DFT results

Calculations on the V_O-W_Hf associate in monoclinic hafnium oxide (charge 0, spin 1, on the O site with 4 Hf at a mean 2.20 Å, about C1 symmetry, nucleus: W with 6 O at 2.06 to 2.19 Å, part of the defect and with the most spin) with HSE06 (remark: transition-metal guests' couplings missed their lab check; much of the isotropic part may be the PAW potential's error; the PAW potential made test molecules' isotropic parts too large; the orbital term is left out, and may be large; the isotropic part lacks core polarization; in a test radical the isotropic part was over 25% off the all-electron value) yield a ¹⁸³W hyperfine tensor principal value of smallest magnitude of -127 MHz, a ¹⁸³W hyperfine tensor principal value of intermediate magnitude of -145 MHz and an A(¹⁸³W) principal value (largest in magnitude) of -159 MHz.